[DFT-r2SCAN] amorphous Ga-Zn oxide (Ga:Zn = 1:1), O vacancy holding one H (charge 0; as H on metal; the missing O was bonded to 2 Ga and 1 Zn; nearest metals Ga at 1.8 Å, Zn at 2.0 Å, Ga at 2.9 Å, Zn at 3.0 Å and Zn at 3.1 Å) (remark: not checked against measurements; a learned potential made the glass; this form is never the stable one in HSE06): RMS field spread σ_B of the whole In, Ga and H EPR hyperfine pattern about its center of gravity = 91.7 mT, root-mean-square width of the entire electron spin resonance spectrum arising from indium, gallium and hydrogen hyperfine interactions (neglecting the nucleus that broadens it most) = 5.7 mT, spin-density participation ratio normalised to a cell of about 160 atoms = 0.041